First-principles data

low-density a-InGaZnO4 (ρ = 5.24 g/cm³), Zn atom (bonded to 4 O; 3.46 Å from the defect) at an O vacancy (charge +2; the missing O was bonded to 1 In and 2 Ga; nearest metals Ga at 1.9 Å, Ga at 2.0 Å, In at 2.6 Å, In at 3.0 Å and Zn at 3.5 Å) | r2SCAN (remark: not checked against measurements; a learned potential made the glass; without the cell's charged background, about 0.2 eV higher per unit of positive charge; with the core hole its sign may differ) | initial-state zinc 1s core-electron binding energy minus its mean value in the film without defects 0.49 eV | Zn 1s binding energy shift without final-state effects, relative to the same atom in the absence of the defect 0.60 eV